Computed values

Formula & System & Theory & Remark & Ground-state QTAIM charge of Cu [e] & Final-state Bader charge of Cu, including the core-hole charge [e] \\
\hline
bare Cu(111) & surface Cu atom (bonded to 9 Cu, and to Cl of the adsorbate; 0.1 Å above the adsorbate-free surface's top heavy atom) beside intact adsorbed AsCl3, coverage 1.14 per nm² & r²SCAN on r²SCAN+rVV10 geometries & at best metastable, as a reacted form is lower & 0.11 & 0.61 \\